Calculated properties

| Compound | Symmetry | Method | Result |
|---|---|---|---|
| Cu2CoBr4 | I-42m, no. 121 | r2SCAN+U+rVV10 | computed Eg^dir 1.49 eV |
| ScFe2Co3 | P6/mmm, no. 191 | PBE | maximum magnetic moment on an individual atom 2.47 μB; net magnetization 1.29 T; magnitude of the spin polarisation of the Fermi-level density of states 43 %; magnetic energy difference ΔE = E_other − EFM (lowest-energy other order) 86.8 meV per magnetic atom |